{"compound": "Co2(CO)8 adsorbed on the clean Si-Co-Si-terminated CoSi2(111) surface", "system": "intact molecule, surface coverage 0.91 nm^-2", "method": "r2SCAN+rVV10", "remark": "at best metastable, as a reacted form is lower in r2SCAN+rVV10", "min. d(Co–Si), adsorbate Co to surface Si [Å]": 2.41, "min. d(C–Co), adsorbate C to surface Co [Å]": 1.84, "min. d(O–Si), adsorbate O to surface Si [Å]": 1.78, "largest Co-C bond length change, adsorbed minus free molecule [Å]": 0.181, "largest C-O bond length change, adsorbed minus free molecule [Å]": 0.172, "largest change in Co-Co bond length on adsorption [Å]": 0.119}